Simulation summary

Within PBEsol ΔSCF on r²SCAN+rVV10 geometries, a Cl atom (bonded to Mo; accepting an H bond from O; Cl-Mo 2.36 Å) of intact adsorbed MoO2Cl2 on a-Ta₂O₅ (4.7 OH/nm²) (surface coverage 0.79 nm⁻²) (remark: not checked against measurements; one small patch, and a learned potential made the glass; the surface is metastable, as it has a lower form) is found to have a Cl 2p3/2 binding energy shift relative to Cl bonded to Mo in gas-phase MoO₂Cl₂ of -3.17 eV.

Within HSE06 ΔSCF on r²SCAN+rVV10 geometries, a Cl atom (bonded to Al of the surface) of reacted SiHCl3 (split into Cl2HSi (on O) and Cl (on Al)) on amorphous Al₂O₃ surface at a coverage of 7.2 F atoms per nm² (surface coverage 0.90 nm⁻²) (remark: not checked against measurements; one small patch, and a learned potential made the glass; the surface is metastable, as it has a lower form; other products may be lower) is found to have a Cl 2p3/2 binding energy shift relative to Cl bonded to Si in gas-phase SiHCl₃ of -1.87 eV.